First-principles data

PmCeLi2Se4 (space group P2/m) | HSE (remark: 4f levels left out) | theoretical direct band gap: 2.34 eV
MnCrTi3P6O24 (space group P1) | HSE | theoretical direct band gap: 1.66 eV